{"compound": "Mg2SnGeO6", "space_group": "No. 146", "system": "[1-100]–[0001] shear strain: +2.25%", "method": "DFT-LDA", "total energy per atom referenced to zero strain [meV/atom]": 1.363, "shear stress σ_s [GPa]": 1.880}